First-principles data

When migration of the N interstitial in AlV2C (P63/mmc) is calculated with r2SCAN+rVV10 on rescaled r2SCAN geometries (remark: not checked against measurements), the migration barrier for diffusion within the (001) plane (without zero-point energy) is 2.05 eV and the migration barrier for diffusion within the (001) plane (with zero-point energy from r2SCAN) is 2.02 eV.
We ran r2SCAN meta-GGA on migration of the O interstitial in Ti3SiC2 (P63/mmc) (resting state: O_C + kicked-out C) (remark: not checked against measurements; the lowest interstitial has a host atom off its site, which may take a high barrier to reach; reaching this path from the most stable site may cost more) and found that its migration barrier for diffusion within the (001) plane (without zero-point energy) is 1.20 eV and its migration barrier for diffusion within the (001) plane (with zero-point energy) is 1.17 eV.